DFT results

DFT (PBEsol) gives hexagonal BaScSiH (No. 187) a heat of formation of -0.47 eV/atom.
AM05 gives GeSi5N8 (Pm) (remark: doubtful: it includes the strain energy of another functional's geometry) a heat of formation of -1.06 eV/atom.